{"compound": "clean amorphous HfO2 surface", "system": "recoil ejection of O from the surface, O atom 2.20 Å below the topmost atom, with 4 O-Hf bonds to the surface, 11.48 eV recoil along the outward surface normal, 1.19 nm² cell, 0 K, single trajectory", "method": "r2SCAN molecular dynamics", "remark": "a learned potential made the glass", "sphere-integrated magnetic moment on the O after 4.64 fs [Bohr magnetons]": 0.00, "sphere-integrated magnetic moment on the O after 9.56 fs [Bohr magnetons]": 0.00, "sphere-integrated magnetic moment on the O after 14.14 fs [Bohr magnetons]": 0.00, "sphere-integrated magnetic moment on the O after 20.7 fs [Bohr magnetons]": 0.53, "sphere-integrated magnetic moment on the O after 28.84 fs [Bohr magnetons]": 0.99, "sphere-integrated magnetic moment on the O after 36.77 fs [Bohr magnetons]": 1.07}
{"compound": "Si(100)-(2×1):H,NH2 (one of each per dimer, NH2 at the same end of every dimer in a row)", "system": "band of the C-H stretch of CH2 bonded to C and N (the higher in wavenumber of 2 such; 3 modes per cell) at the reacting site after the step N-H* + Hf(NEtMe)4 → N-Hf(NEtMe)3* + HNEtMe, simulation cell of 1.2 nm²", "method": "r2SCAN+rVV10", "remark": "the product may have lower forms", "harmonic wavenumber of the lowest mode in the band [cm⁻¹]": 2983, "ν̃_harm of the band's highest-wavenumber component [cm⁻¹]": 3014, "harmonic frequency ω seen with the IR field perpendicular to the surface plane [cm⁻¹]": 3004, "harmonic frequency for in-plane polarization [cm⁻¹]": 2998}
{"compound": "aqueous oxidation of the Si-B bond of Si(OH)3-BH3⁻ (a cluster model of boron-doped silicon) by HO2⁻", "system": "3 additional explicit water molecules, 1 M etchant, single-step oxidation", "method": "ωB97M-V/C-PCM//B3LYP-D4", "remark": "this method missed its lab check; the change with temperature is unreliable; continuum solvation is poor at so high a charge", "log10 of the Eyring rate constant per bond (s⁻¹) at 80 °C and 1 M etchant": -1.5}
{"compound": "amorphous SiO2 terminated by -OSi(CH₃)₃ at 2.1 nm⁻² and -OH at 2.1 nm⁻²", "system": "etch step (*O)3Si(OSi(CH3)3) + HF(g) + HF(g) → (*O)3SiF + HF(g) + Si(CH3)3(OH)(g) (HF replacing OSi(CH3)3, with a second HF as the proton's relay), Si site with initial Si-O bond lengths of 1.59, 1.61, 1.65 and 1.65 Å, cleavage of the 1.59 Å bond, 1.45 nm² surface cell", "method": "transition-state theory on HSE06-D3(BJ)//r2SCAN+rVV10 with a CCSD(T) cluster correction", "remark": "r2SCAN+rVV10 missed its lab check on barriers; one patch of a glass that a learned potential made; one site of one small amorphous model", "log base 10 of the per-second reaction rate constant of the adsorbed species at 25 °C": -7.2, "log base 10 of the per-second reaction rate constant of the adsorbed species at 250 °C": 0.8, "log base 10 of the per-second reaction rate constant of the adsorbed species at 600 °C": 5.1}
{"compound": "Wulff-shaped particle of zinc blende (F-43m) GaN", "system": "with H2O at Δμ = -1.0 eV (relative to the free molecule, 0 K), neglecting all but bulk and surface energies", "method": "LDA on r2SCAN+rVV10 geometries", "remark": "the same calculation in r2SCAN+rVV10 missed its lab check", "equivalent sphere diameter below which it is more stable than the wurtzite (P63mc) phase (at that phase's density) [nm]": 7.6}
{"compound": "reaction Co(Me-amd)2* → Co(CH3NC(CH2)NCH3)(Me-amd)* + H* on Si-terminated CoSi2(111) precovered with 6.1 I per nm²", "system": "1.49 nm² cell, Me-amd: N,N'-dimethylacetamidinate", "method": "optB88-vdW//rev-vdW-DF2", "remark": "the same calculation in rev-vdW-DF2 missed its lab check on clean surfaces' barriers; an adsorbed state may be short-lived; the surface itself rearranges; the search may have missed a lower arrangement of the layer", "Ea from the adsorbed reactant [eV]": 2.10}
{"compound": "4H-SiC", "space_group": "P63mc, no. 186", "system": "Ru_{i} center, 4H polytype, charge +1, spin 1/2, about Cs symmetry, nucleus: Si with 4 C at 1.88 Å, 3.76 Å from the atom with the most spin", "method": "HSE06", "remark": "the isotropic part lacks core polarization", "Fermi-contact hyperfine coupling a for silicon-29 [MHz]": -26.1, "²⁹Si dipolar hyperfine coupling T (A∥ = a_iso + 2T) [MHz]": -2.01}
{"compound": "corundum (Al2O3)", "system": "Pt_{i} center, charge -1, spin 1/2, about C1 symmetry, nucleus: O with 3 Al at 1.81 to 1.94 Å and 1 Pt at 2.23 Å, 2.23 Å from the atom with the most spin", "method": "r2SCAN on HSE06 geometries", "remark": "this charge is never the stable one; in a test radical the isotropic part was over 25% off the all-electron value", "isotropic part of the ¹⁷O hyperfine tensor [MHz]": -105, "anisotropic ¹⁷O hyperfine coupling constant b (A∥ = a + 2b) [MHz]": -24.1}
{"compound": "(CH3)3CNH2 adsorbed on Ru(0001) precovered with 3.1 Me-amd per nm²", "system": "1.59 nm² cell, Me-amd: N,N'-dimethylacetamidinate", "method": "rev-vdW-DF2", "remark": "this method missed its lab check on clean surfaces", "Ead (negative = bound) [eV]": -0.36}
{"compound": "Ge", "space_group": "Fd-3m", "system": "Ti on Ge's site at the 30° Shockley partial, Burgers vector 1/6⟨112⟩, line along ⟨110⟩, glide plane (111), core structure: glide set, with its core atoms paired along the line, one defect per 16.1 Å of line", "method": "dielectric-dependent r2SCAN hybrid on r2SCAN geometries", "remark": "the same calculation in r2SCAN missed its lab check in Si; an electronic state is unsure", "defect–dislocation binding energy at midgap EF, q = 0 at the core and q = -1 in the bulk, positive for attraction [eV]": 0.93}
{"compound": "O adatom on the Rh(211) surface with an initial C areal density of 7.5 nm⁻²", "system": "A = 1.07 nm²", "method": "rev-vdW-DF2", "remark": "the surface itself rearranges; the search may have missed a lower arrangement of the layer; may include a further rebuilding of the surface", "smallest bond length between O of the adsorbate and Rh of the surface [Å]": 1.98}
{"compound": "diamond(111), with one H on each top C atom", "system": "band of the symmetric N-C stretch of CH3 bonded to N (mixed with the motion of the slab's own bonds; 4 modes per cell) at the reacting site after the step C-H* + Hf(NMe2)4 → C-Hf(NMe2)3* + HNMe2, 0.9 nm² cell", "method": "r2SCAN+rVV10", "remark": "the product may have lower forms", "average length of the bonds undergoing the stretching vibration [Å]": 1.450, "longitudinal Cartesian force constant between the bonded atoms [eV/Å²]": 20.0}
{"compound": "dimerized Si0.5Ge0.5(100) with OH at the Si end and H at the Ge end of each dimer, on alternating sides of the row", "system": "etch step (*Ge)2(*GeH)Si(OH) + H2O(g) → (*Ge)(*GeH)Si(OH)2 + *GeH (H2O breaking the Si-Ge back bond), at the Si atom initially bonded to one O (1.66 Å) and three Ge (2.38, 2.39, 2.46 Å), 2.39 Å bond cleaved, 1.22 nm² surface cell", "method": "r2SCAN+rVV10", "remark": "one random arrangement of the alloy", "product Si-O bond length (new bond) [Å]": 1.65, "product Ge-H bond length (new bond) [Å]": 1.54}
{"compound": "transition state of the gas-phase reaction Ru(C2H5)Cp(CO)2 + Si(NH2)(OSiH3)3 → Ru(NHSi(OSiH3)3)Cp(CO)2 + C2H6", "system": "singlet path, step 2 of 3; second reactant: a molecular model of an amino group on oxide; surface modeled: silicon oxynitride", "method": "ωB97X-D3(BJ)", "Ru–C separation for the bond that undergoes scission in the reaction [Å]": 3.69, "Ru-C Mayer bond order (bond broken by the reaction)": 0.03, "H–N separation for the bond that undergoes scission in the reaction [Å]": 2.85, "H-N Mayer bond order (bond broken by the reaction)": 0.00, "r_Ru–N (bond formed during the reaction) [Å]": 2.60, "Mayer bond order for the ruthenium–nitrogen bond established in the course of the reaction": 0.09}
{"compound": "gaseous ScEt2(NH2)", "system": "name: amidodiethylscandium", "method": "ωB97M-V//ωB97X-D3(BJ)", "remark": "not checked against measurements", "ionization energy without geometry relaxation [eV]": 8.05, "ionization energy (adiabatic) [eV]": 7.28, "AEA with rearrangement upon electron attachment [eV]": 0.18, "vertical detachment energy (VDE) of the structurally rearranged anion [eV]": 0.52}
{"compound": "CH2CH2OH adsorbed on the (110) face of molybdenum already covered with 2.3 cyclopentadienyl ligands per square nanometer", "system": "A = 1.75 nm²", "method": "RPBE//rev-vdW-DF2", "remark": "the same calculation in rev-vdW-DF2 missed its lab check on clean surfaces; the clean surface was searched harder than the layer; the clean surface's cell may differ in width", "E_ads − E_ads(clean surface), positive if weaker [eV]": 0.68}
{"compound": "reaction iPr-dad* → CH3CH(CH3)NCHCH* + CH3CH(CH3)N* on Al-terminated NiAl(100)", "system": "iPr-dad: 1,4-diisopropyl-1,4-diazabutadiene", "method": "rev-vdW-DF2", "remark": "not checked against measurements", "reaction energy for separately adsorbed reactants and products [eV]": -0.74}
{"compound": "monoclinic ZrO2", "system": "C_{O}–Sr_{Zr} complex, charge -1, spin 1/2, on the O site with 3 Zr at a mean 2.09 Å, about C1 symmetry, nucleus: Zr with 6 O at 2.04 to 2.32 Å and 1 C at 2.27 Å, 2.27 Å from the atom with the most spin", "method": "HSE06", "remark": "the isotropic part is numerically unsure by about 3 MHz; the isotropic part lacks core polarization", "isotropic hyperfine parameter a for zirconium-91 [MHz]": 13.4}